DFT results

At the HSE06 level, ordered PdTe0.5Se0.5S (P1) (P1-ordered, unlike-pair fraction 67%) (remark: doubtful: it includes the strain energy of another functional's geometry) shows an energy relative to the P21 order of 17.25 meV/atom.